{"compound": "diffusion of the pair of substitutional Cu and a vacancy on Ta sites along the (10-12) twin boundary in WC-type TaN", "method": "r2SCAN", "remark": "not checked against measurements; the defect probably lies lower away from the boundary; not relaxed in its magnetic state", "segregation energy from the same defect in bulk TaN (negative if bound) [eV]": -1.40}